DFT results

Calculations on orthorhombic Y₆CuZn₅ (Immm) with r2SCAN yield a plasma frequency ω_p of 3.54 eV, a Fermi velocity v_F (rms) of 3.61 ×10⁵ m/s, a product of resistivity and mean free path of 15.1 ×10⁻¹⁶ Ω m², a smallest principal plasma frequency of 3.52 eV, a maximum plasma energy ħω_p of 3.57 eV and a ρλ product along the best axis of 14.8 ×10⁻¹⁶ Ω m².